Q: What does LAK on r2SCAN geometries give for a Zn atom (bonded to 5 O; 3.66 Å from the defect) at interstitial H (charge -1; as H on metal; nearest metals Zn at 1.6 Å, Zn at 1.8 Å, In at 2.2 Å, Zn at 2.6 Å and Zn at 3.4 Å) in amorphous In-Zn oxide (In:Zn = 1:3) (remark: such values missed their lab check; a learned potential made the glass; usually not the lowest form at this charge; includes a lasting rearrangement of the glass)?
A: The ⁶⁷Zn NMR quadrupolar coupling parameter C_Q is -8.9 MHz.

Q: What does HSE06 on r2SCAN geometries give for a Zn atom (bonded to 4 O; to 5 O without the defect; 2.49 Å from the defect) at an O vacancy holding one H (charge +1; as H on metal; the missing O was bonded to 1 Ga and 3 Zn; nearest metals Ga at 1.7 Å, Zn at 1.9 Å, Zn at 2.5 Å, Zn at 2.6 Å and Zn at 3.2 Å) in amorphous In-Ga-Zn oxide (In:Ga:Zn = 1:1:4) (remark: such values missed their lab check; a learned potential made the glass; includes a lasting rearrangement of the glass)?
A: The ⁶⁷Zn NMR quadrupolar coupling parameter C_Q is 24.4 MHz.

Task: estimate the r²SCAN result for a Zn atom (bonded to 4 O; to 5 O without the defect; 3.78 Å from the defect) at interstitial H (charge -1; as a hydroxyl; nearest metals Zn at 2.5 Å, In at 2.7 Å, Ga at 2.7 Å, Ga at 2.9 Å and Ga at 3.0 Å) in amorphous In-Ga-Zn-O (In:Ga:Zn = 2:1:2) (remark: such values missed their lab check; a learned potential made the glass; it may ionize in a larger cell; metals trap two of the electrons, and in HSE06 such forms are almost never as stable as charge +1; includes a lasting rearrangement of the glass).
Answer: ⁶⁷Zn NMR quadrupolar coupling parameter C_Q 30.4 MHz and asymmetry parameter of the nuclear quadrupole interaction 0.14

Q: What does r²SCAN give for a Zn atom (bonded to 4 O; 1.75 Å from the defect) at an O vacancy (charge +2; the missing O was bonded to 1 In, 1 Ga and 2 Zn; nearest metals Zn at 1.7 Å, In at 2.3 Å, Ga at 2.5 Å, Zn at 3.1 Å and Zn at 3.3 Å) in amorphous In-Ga-Zn-O (In:Ga:Zn = 1:1:2) (remark: such values missed their lab check; a learned potential made the glass; includes a lasting rearrangement of the glass; the sign means little, as η is near 1)?
A: The ⁶⁷Zn NMR quadrupolar coupling parameter C_Q is -18.8 MHz and the asymmetry parameter of the nuclear quadrupole interaction is 0.98.

Task: estimate the HSE06 on r2SCAN geometries result for a Zn atom (bonded to 4 O at 1.94 to 2.14 Å) in amorphous oxide of Ga and Zn in the atomic ratio 1:2 (melt-quench model no. 2, without defects) (remark: such values missed their lab check; a learned potential made the glass).
Answer: ⁶⁷Zn NMR quadrupolar coupling parameter C_Q 26.1 MHz

Q: What does LAK on r2SCAN geometries give for a Zn atom (bonded to 3 O; 2.33 Å from the defect) at interstitial H (charge -1; as a hydroxyl; nearest metals Zn at 2.3 Å, Zn at 2.6 Å, In at 2.9 Å, In at 3.0 Å and In at 3.3 Å) in a-InGaZnO4 (low density, 5.24 g/cc) (remark: such values missed their lab check; a learned potential made the glass; metals trap two of the electrons, and in HSE06 such forms are almost never as stable as charge +1)?
A: The ⁶⁷Zn NMR quadrupolar coupling parameter C_Q is 54.9 MHz.

Task: estimate the HSE06 on r2SCAN geometries result for a Zn atom (bonded to 4 O at 1.88 to 2.12 Å) in amorphous In-Ga-Zn oxide (In:Ga:Zn = 2:2:1) (defect-free, quenched sample 2) (remark: such values missed their lab check; a learned potential made the glass; the sign means little, as η is near 1).
Answer: ⁶⁷Zn NMR quadrupolar coupling parameter C_Q -23.7 MHz

Task: estimate the HSE06 on r2SCAN geometries result for a Zn atom (bonded to 4 O; 3.76 Å from the defect) at an O vacancy holding one H (charge -1; as H on metal; the missing O was bonded to 1 In, 1 Ga and 2 Zn; nearest metals Zn at 1.9 Å, Ga at 1.9 Å, Zn at 2.4 Å, In at 3.2 Å and Ga at 3.4 Å) in amorphous In-Ga-Zn oxide (In:Ga:Zn = 3:1:2) (remark: such values missed their lab check; a learned potential made the glass; it may ionize in a larger cell; metals trap two of the electrons, and in HSE06 such forms are almost never as stable as charge +1).
Answer: ⁶⁷Zn NMR quadrupolar coupling parameter C_Q 27.4 MHz

Q: What does HSE06 on r2SCAN geometries give for a Zn atom (bonded to 4 O at 1.92 to 2.09 Å) in amorphous oxide of In and Zn in the atomic ratio 1:5 (melt-quench model no. 2, without defects) (remark: such values missed their lab check; a learned potential made the glass)?
A: The ⁶⁷Zn NMR quadrupolar coupling parameter C_Q is 27.8 MHz.

Task: estimate the LAK on r2SCAN geometries result for a Zn atom (bonded to 4 O; to 5 O without the defect; 2.41 Å from the defect) at an O vacancy (charge +2; the missing O was bonded to 3 In and 2 Zn; nearest metals Zn at 2.2 Å, In at 2.4 Å, In at 2.4 Å, Zn at 2.4 Å and In at 2.6 Å) in amorphous oxide of In and Zn in the atomic ratio 1:2 (remark: such values missed their lab check; a learned potential made the glass).
Answer: ⁶⁷Zn NMR quadrupolar coupling parameter C_Q 20.5 MHz

Task: estimate the r²SCAN result for a Zn atom (bonded to 3 O and 1 H; to 4 O without the defect; 1.74 Å from the defect) at an O vacancy holding one H (charge +1; as H on metal; the missing O was bonded to 2 Ga and 1 Zn; nearest metals Ga at 1.7 Å, Zn at 1.8 Å, Ga at 3.0 Å, Zn at 3.5 Å and Zn at 3.5 Å) in amorphous oxide of Ga and Zn in the atomic ratio 1:5 (remark: such values missed their lab check; a learned potential made the glass; includes a lasting rearrangement of the glass).
Answer: ⁶⁷Zn NMR quadrupolar coupling parameter C_Q 22.9 MHz and asymmetry parameter of the nuclear quadrupole interaction 0.84

Task: estimate the r²SCAN result for a Zn atom (bonded to 4 O at 1.87 to 2.12 Å) in amorphous In-Ga-Zn-O (In:Ga:Zn = 2:1:1) (melt-quench model no. 7, without defects) (remark: such values missed their lab check; a learned potential made the glass).
Answer: ⁶⁷Zn NMR quadrupolar coupling parameter C_Q -32.2 MHz and asymmetry parameter of the nuclear quadrupole interaction 0.66

Task: estimate the HSE06 on r2SCAN geometries result for a Zn atom (bonded to 5 O at 1.98 to 2.45 Å) in amorphous In-Ga-Zn-O (In:Ga:Zn = 5:1:6) (melt-quench model no. 4, without defects) (remark: such values missed their lab check; a learned potential made the glass; the sign means little, as η is near 1).
Answer: ⁶⁷Zn NMR quadrupolar coupling parameter C_Q -23.2 MHz

Q: What does LAK on r2SCAN geometries give for a Zn atom (bonded to 4 O; 3.81 Å from the defect) at an O vacancy holding two H (charge 0; as two H on metals; the missing O was bonded to 2 In and 1 Zn; nearest metals In at 2.0 Å, Zn at 2.3 Å, In at 2.4 Å, Ga at 2.8 Å and Ga at 3.4 Å) in amorphous In-Ga-Zn oxide (In:Ga:Zn = 3:2:1) (remark: such values missed their lab check; a learned potential made the glass)?
A: The ⁶⁷Zn NMR quadrupolar coupling parameter C_Q is 33.9 MHz.

Q: What does HSE06 on r2SCAN geometries give for a Zn atom (bonded to 4 O at 1.92 to 2.01 Å) in amorphous oxide of Ga and Zn in the atomic ratio 2:1 (melt-quench model no. 2, without defects) (remark: such values missed their lab check; a learned potential made the glass)?
A: The ⁶⁷Zn NMR quadrupolar coupling parameter C_Q is 10.4 MHz.

Task: estimate the r²SCAN result for a Zn atom (bonded to 5 O; 3.59 Å from the defect) at interstitial H (charge -1; as H on metal; nearest metals In at 1.8 Å, In at 2.1 Å, In at 2.9 Å, In at 2.9 Å and In at 3.2 Å) in amorphous In-Ga-Zn oxide (In:Ga:Zn = 10:1:1) (remark: such values missed their lab check; a learned potential made the glass; usually not the lowest form at this charge).
Answer: ⁶⁷Zn NMR quadrupolar coupling parameter C_Q 21.6 MHz and asymmetry parameter of the nuclear quadrupole interaction 0.69

Task: estimate the r²SCAN result for a Zn atom (bonded to 3 O and 1 H; to 4 O without the defect; 1.91 Å from the defect) at an O vacancy holding one H (charge +1; as H on metal; the missing O was bonded to 1 In, 1 Ga and 2 Zn; nearest metals Ga at 1.7 Å, Zn at 2.1 Å, Zn at 2.3 Å, In at 2.8 Å and Ga at 3.5 Å) in amorphous In-Ga-Zn oxide (In:Ga:Zn = 1:3:2) (remark: such values missed their lab check; a learned potential made the glass).
Answer: ⁶⁷Zn NMR quadrupolar coupling parameter C_Q 40.0 MHz and asymmetry parameter of the nuclear quadrupole interaction 0.41

Task: estimate the r²SCAN result for a Zn atom (bonded to 3 O and 1 H; to 4 O without the defect; 1.82 Å from the defect) at an O vacancy holding one H (charge +1; as H on metal; the missing O was bonded to 2 In and 2 Zn; nearest metals Zn at 1.8 Å, Zn at 1.9 Å, In at 2.0 Å, In at 2.6 Å and In at 3.7 Å) in amorphous In-Ga-Zn-O (In:Ga:Zn = 4:2:3) (remark: such values missed their lab check; a learned potential made the glass).
Answer: ⁶⁷Zn NMR quadrupolar coupling parameter C_Q 21.5 MHz and asymmetry parameter of the nuclear quadrupole interaction 0.77

Task: estimate the HSE06 on r2SCAN geometries result for a Zn atom (bonded to 4 O; 3.75 Å from the defect) at an O vacancy holding two H (charge +2; as one H on metal and a hydroxyl; the missing O was bonded to 2 Ga and 1 Zn; nearest metals Ga at 1.7 Å, Ga at 2.1 Å, Zn at 2.2 Å, Zn at 3.3 Å and Zn at 3.5 Å) in amorphous Ga-Zn oxide (Ga:Zn = 1:1) (remark: such values missed their lab check; a learned potential made the glass).
Answer: ⁶⁷Zn NMR quadrupolar coupling parameter C_Q 30.5 MHz

Q: What does r²SCAN give for a Zn atom (bonded to 4 O; 3.73 Å from the defect) at an O vacancy holding one H (charge -1; as H on metal; the missing O was bonded to 2 In and 1 Zn; nearest metals Ga at 1.1 Å, Zn at 1.8 Å, Zn at 2.0 Å, In at 3.3 Å and Zn at 3.4 Å) in amorphous In-Ga-Zn oxide (In:Ga:Zn = 3:1:1) (remark: such values missed their lab check; a learned potential made the glass; it may ionize in a larger cell; metals trap two of the electrons, and in HSE06 such forms are almost never as stable as charge +1)?
A: The ⁶⁷Zn NMR quadrupolar coupling parameter C_Q is -17.4 MHz and the asymmetry parameter of the nuclear quadrupole interaction is 0.42.

Q: What does LAK on r2SCAN geometries give for a Zn atom (bonded to 4 O at 1.93 to 2.02 Å) (the lower in coupling of 2 such) in amorphous oxide of In and Zn in the atomic ratio 1:1 (melt-quench model no. 1, without defects) (remark: such values missed their lab check; a learned potential made the glass)?
A: The ⁶⁷Zn NMR quadrupolar coupling parameter C_Q is -16.9 MHz.

Task: estimate the r²SCAN result for a Zn atom (bonded to 4 O at 1.91 to 2.12 Å) in amorphous In-Ga-Zn-O (In:Ga:Zn = 1:3:6) (melt-quench model no. 1, without defects) (remark: such values missed their lab check; a learned potential made the glass).
Answer: ⁶⁷Zn NMR quadrupolar coupling parameter C_Q 21.8 MHz and asymmetry parameter of the nuclear quadrupole interaction 0.73